{"compound": "wurtzite ZnS", "space_group": "P63mc", "system": "(10-10) surface, 9.8 Å film", "expt.": "bulk ZnS (2H, P63mc): band gap 3.91 eV (2 K, gap at Gamma)", "method": "HSE06@PBE", "computed lowest direct bandgap [eV]": 3.514}
{"compound": "In3Al3SbP2As3", "space_group": "P31m, No. 157", "method": "GGA-PBE", "atomic volume [Å3/atom]": 26}
{"compound": "In8AlGaP2As8", "space_group": "Pm, No. 6", "method": "PET-OMat-S (machine-learned potential)", "E_form [eV per atom]": -0.2}
{"compound": "Cd3SSeTe", "space_group": "Cm, No. 8", "method": "GGA-PBEsol", "E_form [eV per atom]": -0.5}
{"compound": "Cu4SO", "space_group": "P-43m, No. 215", "method": "r²SCAN", "bulk modulus B0 [GPa]": 96}
{"compound": "BaPtSi3", "space_group": "I4mm, No. 107", "system": "rubidium atom occupying a barium lattice site, 1 out of 5", "method": "r²SCAN", "substitutional energy [eV]": 2.3}
{"compound": "Ta5As4(110) surface", "space_group": "I4/m, No. 87", "system": "slab thickness = 13.8 Å", "method": "GGA-PBEsol", "surface energy [J/m^2]": 1.1}
{"compound": "InP", "system": "(110) film, about 8 Å thick", "method": "HSE03", "ionisation energy [eV]": 5.5}
{"compound": "LuNbO4(001) surface", "space_group": "P2/c, No. 13", "system": "slab thickness = 7.8 Å", "method": "GGA-PBEsol", "average nearest-neighbor distance ⟨dNN⟩ [Å]": 1.928, "film thickness measured between the outermost atomic centers [Å]": 7.151, "shortest interatomic contact [Å]": 1.836}
{"compound": "LiNbO2", "space_group": "P63/mmc, No. 194", "system": "titanium atom occupying a niobium lattice site, x_Ti = 12.5%", "method": "r²SCAN", "remark": "doubtful", "computed largest eigenvalue gap in the neighborhood of the Fermi level [eV]": 1.399}
{"compound": "HfZrSi2O8", "space_group": "I-4m2, No. 119", "system": "iron atom occupying a silicon lattice site (site 2 of 2), x_Fe = 25%", "method": "PBE0", "computed energy gap between occupied and unoccupied states [eV]": 0.000, "cell spin magnetic moment [μB]": 4, "highest spin magnetic moment among all atomic sites [μB]": 3.525}
{"compound": "rock salt RbCl(001) surface", "space_group": "Fm-3m, No. 225", "system": "slab thickness = 13.1 Å", "method": "PBE+D3(BJ)", "remark": "doubtful: it includes the strain energy of another functional's geometry", "surface energy [J/m^2]": 0.2}
{"compound": "LiCaCu4", "space_group": "Cmmm, No. 65", "system": "zirconium atom occupying a calcium lattice site, +0.5% biaxial strain in the (100) plane ({11-20} of the parent hexagonal lattice), 25% Zr doping", "method": "GGA-PBE", "b lattice parameter [Å]": 9.297, "unit-cell edge length c [Å]": 4.195, "average distance from the dopant site to its 18 nearest neighbors [Å]": 3.146, "volume change per atom [%]": -1.153}
{"compound": "RhCuAl4", "space_group": "I422, No. 97", "method": "PET-MAD-S 1.6 (machine-learned potential)", "elastic constant C44 [GPa]": 20.73, "νH": 0.423}
{"compound": "η-AuSn4(001) surface", "space_group": "Ccce, No. 68", "system": "slab thickness = 10.0 Å", "method": "GGA-PBE", "work function φ [eV]": 4.3}
{"compound": "TiCoGe", "space_group": "P31m", "method": "SCAN", "DOS within ~0.4 eV of EF [states/eV per atom]": 0.632, "near-EF spin polarization [%]": -4.36, "highest spin magnetic moment among all atomic sites [μB]": 0.967}
{"compound": "Ga2Al2Bi3As", "space_group": "Fmm2, No. 42", "method": "r²SCAN", "remark": "doubtful", "DOS within ~0.4 eV of EF [states/eV per atom]": 0.028}
{"compound": "Hg2Zn3S4Se", "space_group": "Imm2, No. 44", "method": "LDA", "CBM effective mass [m0]": 0.07}
{"compound": "H2FeO2", "space_group": "P-3m1, No. 164", "system": "nanosheet, 2 layers thick", "method": "LDA+U", "remark": "doubtful: the run may have ended in a false, metastable or unconverged electronic or spin state", "highest spin magnetic moment among all atomic sites [μB]": 3.520}
{"compound": "GeSiN2O", "space_group": "Cm, No. 8", "system": "neutral vacancy on the germanium sublattice, -1.5% biaxial epitaxial strain on (001) (ordered-phase indexing), 35-atom simulation cell, elemental phases as reference", "method": "SevenNet-l3i5 (machine-learned potential)", "formation enthalpy [eV]": 9.5}
{"compound": "Ti3Ag", "space_group": "Pm-3m", "system": "(111) surface, 7.0 Å film", "method": "r²SCAN", "work function φ [eV]": 4.3}
{"compound": "Cd5S4Te(11-20) surface", "space_group": "R3m, No. 160", "system": "slab thickness = 4.2 Å", "method": "GGA-PBEsol", "surface energy [J/m^2]": 0.3}
{"compound": "rutile SnO2", "space_group": "P42/mnm, No. 136", "system": "iron atom occupying a tin lattice site, 1 out of 8", "method": "GGA-PBE", "remark": "doubtful: the moment doesn't fit the electron count, so bands are partly filled on this k-mesh", "cell spin magnetic moment [μB]": 2.5, "highest spin magnetic moment among all atomic sites [μB]": 2.023}
{"compound": "ZrMoN2", "space_group": "P-6m2", "system": "neutral Zr-on-Mo antisite, 36-atom cell, from the pure elements", "method": "PET-MAD-S 1.6 (machine-learned potential)", "formation enthalpy [eV]": -2.8}